SevenNet-l3i5 (machine-learned potential) predicts that CaMnTe2 (C2/m) has a Voigt–Reuss–Hill shear modulus of 17.60 GPa, a Young's modulus (Voigt–Reuss–Hill average) of 45.76 GPa, a ν (Hill average) of 0.300, a v_L (polycrystal) of 3.506 km s⁻¹, a polycrystalline shear wave velocity of 1.873 km s⁻¹ and a Θ_D (elastic) of 202.8 K.

DFT-PBE predicts that trigonal Li₂W₃O₉ (#164) has a DOS within ~0.4 eV of E_F of 0.163 states/eV per atom.

PBE+D3(BJ) predicts that orthorhombic NiNb₂S₅ (#63) ((010) in-plane biaxial strain of -0.75%) has a unit cell dimension a of 3.326 angstrom, a unit cell dimension b of 11.94 angstrom, a c-axis lattice parameter of 14.92 angstrom, a theoretical density of 4.538 g cm⁻³, an average nearest-neighbor distance of 2.330 angstrom and a smallest first-neighbour distance of niobium of 2.435 angstrom.

PW91 gives rhombohedral ScBiO₃ (#161) a ΔE_f of -2.42 eV atom⁻¹.

DFT (LDA) predicts that trigonal ordered ZnS₀.₇₅Se₀.₂₅ (#156) (uniaxial strain ∥ [0001]: +2%, transverse dimensions constant) has a direction-averaged hole mass m_h (harmonic mean) of 0.351 mₑ, an E_strain of 2.758 meV per atom and an applied uniaxial stress (σ > 0 for tension) of 2.954 GPa.

PET-OMat-S (machine-learned potential) predicts that cubic PtZn₂ (#225) has a min. optical phonon freq. at Γ (imag. as negative) of 155.7 cm^-1.

DFT (r2SCAN) gives rhombohedral MgSn₄O₅ (#160) a CBM effective mass of 0.52 mₑ.

MACE-MPA-0 (machine-learned potential) gives tetragonal IrCoNiSi₆ (#107) an incompressibility of 176 GPa.

SevenNet-l3i5 (machine-learned potential) predicts that rhombohedral ordered In₀.₅Ga₀.₅P₀.₅Sb₀.₅ (#160) (under uniaxial strain of +1.5% in the [0001] direction) has an E_strain of 1.187 meV per atom and an applied uniaxial stress (σ > 0 for tension) of 0.907 GPa.

DFT-PBE gives hexagonal Y₃Cr₇B₂ (#194) a unit cell dimension a of 5.181 angstrom and a c-axis lattice parameter of 14.95 angstrom.

PET-OMat-S (machine-learned potential) predicts that triclinic SnGe₂Te₃ (#1) (P1-ordered, unlike-pair fraction 56%) has a total energy with respect to the Cm-ordered phase of -0.454 meV per atom.

DFT-PBE gives antiperovskite Sc₃SnC a DOS within ~0.2 eV of E_F of 0.505 states/eV per atom.

DFT-PBE gives orthorhombic MnPtNi₂ (#25) ((001) in-plane biaxial strain of +2%) a net spin moment of 1.30 μ_B/atom.

PBE+D3(BJ) predicts that trigonal ReMoS₂Se₂ (#156) has a ΔE_f of -0.56 eV atom⁻¹.

SevenNet-l3i5 (machine-learned potential) gives tetragonal Sr₂GeSi₂O₈ (#100) a V/N of 13.6 Å3/atom.

PET-OMat-S (machine-learned potential) predicts that tetragonal FePtNi₆ (#123) ([110], [001] shear strain component = +2.4%) has an E_strain of 2.487 meV per atom and a shear stress σ_s of 2.884 GPa.

DFT-PBE gives alpha-MnS ((001) in-plane biaxial strain of +1.2%) (remark: not the ground state) a net spin moment of 2.29 μ_B/atom.

DFT-PBEsol gives PbZn2PBi (P4mm) a ΔE_f of 0.16 eV atom⁻¹.

PET-MAD-S 1.6+D3(BJ) (machine-learned potential) predicts that rhombohedral ZnSnO₃ (#160) ((0001) in-plane biaxial strain of +1.2%) has a V/N of 11.8 Å3/atom.

r²SCAN+rVV10 predicts that a sheet of WSeTe has an electron affinity of 3.66 eV.

DFT-PBEsol gives hexagonal Zn₂Al₂O₅ (#194) ((101̄0) in-plane biaxial strain of -3%) a direction-averaged hole mass m_h (harmonic mean) of 1.735 mₑ, an E_strain of 16.22 meV per atom and a mean in-plane stress σ_∥ (positive = tensile) of -8.279 GPa.

PET-OMat-S (machine-learned potential) predicts that rhombohedral HgGaTe₂ (#166) has a V/N of 27.6 Å3/atom.

DFT (LDA) gives orthorhombic RuCu₃Al₈ (#21) ((010) in-plane biaxial strain of +2%) a V/N of 14.7 Å3/atom.

SevenNet-l3i5 (machine-learned potential) gives Bi2PbSnO6 (R-3) a Voigt–Reuss–Hill shear modulus of 28.98 GPa, a Young's modulus (Voigt–Reuss–Hill average) of 75.25 GPa, a single-crystal elastic constant C11 of 115.4 GPa, a single-crystal elastic constant C12 of 66.83 GPa, a single-crystal elastic constant C13 of 27.50 GPa and a single-crystal elastic constant C33 of 97.34 GPa.

DFT (r2SCAN) predicts that orthorhombic YNbCoAu (#38) (pressurized to 12 GPa) has a distance from cobalt to the furthest atom in its first coordination sphere of 2.703 angstrom and a volumetric change of -8.110 %.

DFT-PBE predicts that orthorhombic TaNb₂P₃ (#71) has a ΔE_f of -0.58 eV atom⁻¹.

BLYP predicts that a two-dimensional crystal of WAsBr (biaxial in-plane strain ε = +2%) (remark: doubtful) has an IP of 5.37 eV.

DFT (r2SCAN) predicts that rhombohedral GeZr₃O₈ (#166) (remark: doubtful: it includes the strain energy of another functional's geometry) has a ΔE_f of -3.06 eV atom⁻¹.

rSCAN gives orthorhombic NbW₂Mo₂ (#42) ((001) in-plane biaxial strain of +1.5%) a calculated band gap of 0.00 eV.

AM05 gives tetragonal LaYAl₂O₆ (#121) a CBM effective mass of 0.64 mₑ.

MACE-MPA-0 (machine-learned potential) gives trigonal AlTa₃Co₈ (#156) a single-crystal elastic constant C44 of 43.15 GPa.

DFT-PBE gives orthorhombic Hf₃N₂O₃ (#63) a unit cell dimension a of 4.044 angstrom, a unit cell dimension b of 10.54 angstrom, a c-axis lattice parameter of 10.56 angstrom, a theoretical density of 9.020 g cm⁻³, an average nearest-neighbor distance of 2.094 angstrom and a smallest first-neighbour distance of hafnium of 2.073 angstrom.